{"compound": "α-quartz SiO2(0001) with 9.7 geminal silanols per nm²", "system": "ordered monolayer of the silanetriol C4H12O3Si (O-H* + R-Si(OH)3 → O-Si(OH)2R* + H2O, R = butyl)", "method": "BEEF-vdW on rev-vdW-DF2 geometries", "remark": "this kind of calculation missed its lab check; the silanes aren't cross-linked; at one density or more, includes a rearrangement of the surface", "energetically most favourable coverage on a per-molecule basis, of 3.25 and 4.87 [molecules/nm²]": 3.25}
{"compound": "layered hexagonal (held flat) AlN with La on 25% of the cation sites", "system": "stress-free, one quasi-random Al36La12N48 cell", "method": "r2SCAN", "remark": "the same calculation in HSE06 missed its lab check", "calculated E_gap (counting any defect levels) [eV]": 1.74}
{"compound": "an extra H atom in amorphous Ti35Si22N43", "system": "in one cell, at the highest saddle of the easiest endless path, with nearby atoms Si 1.63, Si 1.82, N 2.33 Å away, without zero-point energy", "method": "PBEsol on rescaled r2SCAN geometries", "remark": "not checked against measurements; for H in metallic glasses such barriers are mostly above the measured ones; a learned potential made the glass", "overall activation barrier per atom for permeation from H₂ in the gas phase [eV]": 1.00, "diffusion barrier [eV]": 1.38}
{"compound": "InGaZnO₄ in the amorphous state", "system": "Ga atom (bonded to 4 O; 3.69 Å from the defect) at interstitial H (charge -1; as H on metal; nearest metals Zn at 1.7 Å, Zn at 1.7 Å, Zn at 2.6 Å, Zn at 2.8 Å and Zn at 3.3 Å)", "method": "HSE06 on r2SCAN geometries", "remark": "such values missed their lab check; a learned potential made the glass; usually not the lowest form at this charge; includes a lasting rearrangement of the glass", "C_Q (e²qQ/h) of ⁷¹Ga [MHz]": -19.4}
{"compound": "(100)-oriented Rh₂Si surface", "space_group": "Pnma", "system": "outer planes as cut: Si/Si/Rh/Rh at depths of 0.0/0.3/0.7/1.4 Å, axes: 5.5 × 3.9 × 7.4 Å", "method": "optB88-vdW//rev-vdW-DF2", "remark": "not checked against measurements", "γ_surf (at mid-range chemical potentials) [J/m^2]": 2.05}
{"compound": "V_O in amorphous In-Ga-Zn-O (In:Ga:Zn = 3:2:1 at. ratio)", "system": "174-atom cell, configuration 1", "method": "DD-PBE0 + transition-state theory with r2SCAN prefactors", "remark": "a learned potential made the glass; not checked against measurements; the highest saddle's energy is only estimated", "activation energy for defect diffusion (charge +2, 100–400 °C) [eV]": 1.54, "log10 of the Arrhenius prefactor of the diffusivity in cm²/s for charge +2 between 100 and 400 °C": -0.2}
{"compound": "CuAl₂", "space_group": "I4/mcm", "system": "phosphorus replacing aluminum", "method": "PBEsol + defect scattering theory", "remark": "not checked against measurements; another form has nearly the same energy", "isotropic average of the dilute-limit defect resistivity per at.% [μΩ cm per at.%]": 4.67}
{"compound": "dissociative (e,2e) ionization of gas-phase Re(OH)₂ to OH⁺ and neutral Re(OH)", "method": "CCSD(T)//ωB97X-D3(BJ)", "remark": "not checked against measurements; a ground state's spin is unsure", "thermodynamic threshold (T = 0 K) [eV]": 17.42}
{"compound": "single Au atom on freestanding graphene with a V3 defect", "method": "r2SCAN+rVV10", "remark": "this method missed its lab check", "E_bind at the most favourable binding site, free-atom reference, positive when bound [eV]": 5.12, "E_f at the lowest-energy site (μ_Au = bulk Au) [eV]": -1.31, "energy of the most strongly bound site measured from the adatom state on the pristine sheet [eV]": -4.62}
{"compound": "scission of surface-bound Rh(CH₂CHCH₂)(CO) into surface-bound Rh(CH₂CHCH₂) and CO on Rh(211)", "method": "rev-vdW-DF2", "remark": "this method puts whole depositions too far uphill", "energy of reaction with all species adsorbed separately [eV]": -0.05}
{"compound": "tetragonal SrTiO₃", "system": "strontium vacancy, charge -2, atom: O with 2 Ti at 1.91 to 1.95 Å and 3 Sr at 2.61 to 2.78 Å, 2.9 Å from the defect", "method": "r2SCAN", "net Bader charge on O in the ground state [e]": -1.27, "defect-induced change in the Bader charge on oxygen [e]": 0.04}
{"compound": "a-In-Ga-O (cation ratio In:Ga = 1:5)", "system": "In atom (bonded to 5 O; to 6 O without the defect; 3.16 Å from the defect) at an O vacancy holding two H (charge +2; as one H on metal and a hydroxyl; the missing O was bonded to 1 In and 3 Ga; nearest metals Ga at 1.9 Å, Ga at 2.2 Å, Ga at 2.3 Å, In at 2.5 Å and Ga at 3.6 Å)", "method": "r2SCAN", "remark": "such values missed their lab check, which had only other elements; a learned potential made the glass", "indium-115 quadrupolar coupling C_Q [MHz]": 314, "EFG tensor asymmetry": 0.21}
{"compound": "a-In-Zn-O (cation ratio In:Zn = 1:1)", "system": "O atom (bonded to 2 In and 2 Zn; 3.33 Å from the defect) at an O vacancy holding one H (charge +1; as H on metal; the missing O was bonded to 3 In and 1 Zn; nearest metals Zn at 2.0 Å, In at 2.2 Å, In at 2.2 Å, In at 2.7 Å and Zn at 3.3 Å)", "method": "r2SCAN", "remark": "not checked against measurements; a learned potential made the glass; without the cell's charged background, about 0.2 eV higher per unit of positive charge; with the core hole its sign may differ", "initial-state O 1s core-level shift (CLS) from the mean O binding energy in the defect-free film [eV]": 0.15, "initial-state ΔBE(O 1s) vs. the same atom without the defect [eV]": 0.05}
{"compound": "gaseous AlHF2", "system": "name: difluorohydridoaluminium", "method": "ωB97X-D3(BJ)", "zero-point vibrational energy [eV]": 0.322}
{"compound": "gas-phase reaction TaEt5 → TaEt4 + Et", "method": "a collision-limit estimate on ωB97M(2)//PBE0-D3(BJ)", "remark": "not checked against measurements", "common logarithm of an upper bound on the high-pressure-limit rate constant in s⁻¹ at 200 °C": -4.4, "common logarithm of an upper bound on the high-pressure-limit rate constant in s⁻¹ at 300 °C": 0.0, "common logarithm of an upper bound on the high-pressure-limit rate constant in s⁻¹ at 400 °C": 3.1}
{"compound": "the reaction O3* → O2* + O* on Ru(10-15)", "method": "r2SCAN+rVV10//rev-vdW-DF2", "remark": "the same calculation in rev-vdW-DF2 missed its lab check; it probably has a faster way to split; no saddle, as the path falls straight to the products; further bonds break past the saddle", "maximum energy along the proposed reaction path, relative to the adsorbed reactant [eV]": 0.19, "apparent barrier along the proposed path, referenced to the gas-phase reactant [eV]": -4.18}
{"compound": "AlN(101̄0) with adsorbed NH₂ (one per top Al) and H (one per top N)", "system": "reaction N-H* + HfCl4 → N-HfCl3* + HCl (first ligand exchange), lateral cell area of 0.93 nm²", "method": "transition-state theory on ωB97M-V//r2SCAN+rVV10", "remark": "r2SCAN+rVV10 missed its lab check on barriers; other bonds change too; the products lie above the transition state", "base-10 logarithm of the rate constant (s⁻¹) at 100 °C, with the adsorbed state as the initial state": 0.0, "base-10 logarithm of the rate constant (s⁻¹) at 200 °C, with the adsorbed state as the initial state": 2.6, "base-10 logarithm of the rate constant (s⁻¹) at 300 °C, with the adsorbed state as the initial state": 4.3, "base-10 logarithm of the rate constant (s⁻¹) at 400 °C, with the adsorbed state as the initial state": 5.5}
{"compound": "amorphous In-Zn oxide (In:Zn = 5:1)", "system": "O atom (bonded to 4 In; 3.64 Å from the defect) at interstitial H (charge -1; as a hydroxyl; nearest metals In at 2.4 Å, In at 2.6 Å, In at 2.6 Å, In at 2.9 Å and In at 3.0 Å)", "method": "HSE06 on r2SCAN geometries", "remark": "such values missed their lab check; a learned potential made the glass; it may ionize in a larger cell; metals trap two of the electrons, and in HSE06 such forms are almost never as stable as charge +1; includes a lasting rearrangement of the glass; the sign means little, as η is near 1", "¹⁷O quadrupole coupling constant (C_Q) [MHz]": 2.78}
{"compound": "InN", "system": "arsenic replacing indium, direction-averaged, defect charge +2, carrier-phonon scattering not included", "method": "PBEsol (partly with r2SCAN force constants) + T-matrix and Boltzmann transport", "remark": "the same calculation in r2SCAN missed its lab check on dopants that give free carriers; the defect's scattering is probably a little low; the host's gap nearly or wholly closes in this functional", "phononic thermal conductivity at 300 K with 1 × 10¹⁷ defects per cubic centimeter [W m⁻¹ K⁻¹]": 112, "κ_ph (T = 300 K, n_def = 1 × 10¹⁸ cm⁻³) [W m⁻¹ K⁻¹]": 110, "κ_ph (T = 300 K, n_def = 1 × 10¹⁹ cm⁻³) [W m⁻¹ K⁻¹]": 97.0, "k_ph (300 K, defect conc. 1e20 cm⁻³) [W m⁻¹ K⁻¹]": 61.2, "phonon heat conductivity for 1 × 10²¹ defects per cubic centimeter at 300 K [W m⁻¹ K⁻¹]": 26.2}
{"compound": "third intermediate in the aqueous cleavage of the Si-N bond of Si(NHSiH3)2F-NHSiH3 (a cluster model of silicon nitride) by NH2OH (by its O)", "system": "3 further explicit waters, etchant at 1 mol/L, associative path; at this point: adduct", "method": "B3LYP-D4/C-PCM", "Si-N bond distance (bond to the leaving group) [Å]": 1.986, "new Si–O bond length [Å]": 1.702, "bond angle between the newly attached and departing groups [°]": 82}
{"compound": "the aqueous cleavage of the Ge-Si bond of Ge(OH)2F-SiH3 (a cluster model of SiGe) by OH⁻", "system": "3 further explicit waters, etchant at 1 mol/L, associative path", "method": "ωB97M-V/C-PCM//B3LYP-D4", "remark": "this method missed its lab check; ωB97M-V's barriers for Ge and SiGe are far above those from measured etch rates", "Gibbs energy of activation at 25 °C taken as the largest increase from the reactants or any preceding minimum [kJ/mol]": 110.0, "log10 of the Eyring rate constant per bond (s⁻¹) at 25 °C and 1 M etchant": -6.5}
{"compound": "Nb on Mo's site beside O on S's site in free-standing monolayer 2H-MoS2", "method": "HSE06", "remark": "not checked against measurements", "E_b for neutral defects (> 0 is attractive) [eV]": 0.35}
{"compound": "gaseous GaO2⁻", "system": "singlet, anion of: gallium dioxide", "method": "ωB97X-D3(BJ)", "zero-point vibrational energy [eV]": 0.136}
{"compound": "(0001) surface of β-Si₃N₄ bearing 6.0 NH₂ and 6.0 NH per square nanometer", "system": "loss peak (mostly the bend of NH bonded to two Si) in the infrared difference spectrum (after less before, reacting groups only, field normal to the surface, 20 cm-1 line width) of the step N-H* + SiMe3Cl → N-SiMe2Cl* + CH4, A_cell = 1.5 nm²", "method": "r2SCAN+rVV10", "remark": "such values missed their lab check in r2SCAN+rVV10; the product may have lower forms", "harmonic normal-mode frequency [cm^-1]": 1213}